Computed values

## Pr3RhTe4(1 0 3) surface (I-42d)
r²SCAN+rVV10 results
surface energy: 0.9 J/m²

## V4Tc (I4/m)
r²SCAN results
bulk modulus: 222 GPa

## Cu3Pa7O19 (P63/m)
HSE06 results
calculated band gap: 3.2 eV

## Ta5Cr2C5 (I4/mmm)
r²SCAN results
net magnetic moment: 0.0 μB per atom

## CaPt (P6_3/mmc)
r²SCAN results
volume: 24 Å³ per atom

## AgVOF4 (P21/c)
r²SCAN results
volume: 13 Å³ per atom

## Li2Hf6Os5Cu2Sb6 (C2)
r²SCAN results
shear modulus: 67 GPa
Young's modulus: 176 GPa

## TaZnGa2 (Cmmm)
PBEsol results
density: 10.38 g/cm³
energy above competing phases: 65 meV/atom
states at Fermi level: 0.30 per eV per atom

## Ra2ScZrO5F (P4mm)
HSE06 results
formation energy: -3.4 eV per atom

## corundum-type In2O3 (R-3c)
r²SCAN+rVV10 results
density: 7.29 g/cm³
energy above competing phases: 16 meV/atom
cohesive energy: 4.66 eV/atom
observed: density = 7.311 g/cm³ (hexagonal); In2O3 (Ia-3): cohesive energy = 4.46 eV per atom (heats of formation)

## B2AsP (Pca21)
HSE06 results
calculated least direct gap: 1.97 eV
calculated band gap with spin-orbit coupling: 1.93 eV

## Zr4W3Mo3Re2(1 1 -2) surface (C2/m)
r²SCAN results
surface energy: 3.1 J/m²

## 4Hb-TaS2 (P63/mmc)
optB86b-vdW results
net magnetic moment: 0.0 μB per atom

## Ca7Cd4Sb4Te5 (R-3m)
a fit to the RPA's screening (on r²SCAN's bands) results
inverse range of the screening: 1.17 Å⁻¹

## Li2Ni2Ga3 (R-3m), (0001) surface, no spin
r²SCAN results
work function: 2.2 eV

## Cs2CuNbTe4 (Fddd)
r²SCAN+rVV10 results
density: 5.00 g/cm³
energy above competing phases: 5 meV/atom
cohesive energy: 3.63 eV/atom

## Cs2Sn2O3(10-17) surface (R-3m)
r²SCAN results
surface energy: 0.4 J/m²

## Li2GeOSe2(3 1 0) surface (Cmc2_1)
r²SCAN results
surface energy: 0.2 J/m²

## NaCaSbO4 (Pbcn)
DD-r²SCANH with spin-orbit coupling results
calculated band gap: 6.2 eV

## monoclinic BiScO3(1 1 1) surface
r²SCAN results
ionization potential: 5.5 eV

## Ta7MoSi16 (P222), (001) surface
r²SCAN results
surface energy: 2.2 J/m²

## Mg2Si5N8 (Cc)
HSE06 results
net magnetic moment: 0.0 μB per atom

## LiCuMgSnS4 (I-4), Ni on the Cu site
r²SCAN, against HSE06's band edges results
defect's donor level, below the conduction-band bottom: 1.30 eV
defect's acceptor level, above the valence-band top: 2.27 eV
defect's deepest level, from the nearer band edge: 1.07 eV
peak energy of the acceptor's emission: 1.08 eV
defect's classical barrier to capture: 1.30 eV

## Li3Mg5Ti14Si2O32 (P1)
r²SCAN+U, from the elastic constants results
longitudinal sound speed of a polycrystal: 7.94 km/s
shear sound speed of a polycrystal: 4.24 km/s
Debye temperature from the elastic constants: 636 K

## ScTa2C3(0 0 1) surface (Immm)
r²SCAN results
surface energy: 1.6 J/m²

## ZrZn3(10-10) surface (P6_3/mmc)
r²SCAN results
surface energy: 1.3 J/m²

## Sr7Ru12O36(O2)2 (C2/m)
r²SCAN results
density: 4.94 g/cm³
energy above competing phases: 25 meV/atom
cohesive energy: 5.03 eV/atom

## Al2Mo3N6 (P6_322)
r²SCAN results
net magnetic moment: 0.0 μB per atom

## Gd3GeO5N (Cmc2_1)
r²SCAN results
volume: 14 Å³ per atom

## LiLa3MgO6 (R-3c)
r²SCAN results
density: 6.09 g/cm³
cohesive energy: 6.20 eV/atom

## Y2Mg3ONSe3Br (P2_1/m)
r²SCAN+rVV10 results
density: 4.62 g/cm³
energy above competing phases: 53 meV/atom
cohesive energy: 4.86 eV/atom

## SmPt4B (P6/mmm)
r²SCAN results
shear modulus: 71 GPa
Young's modulus: 190 GPa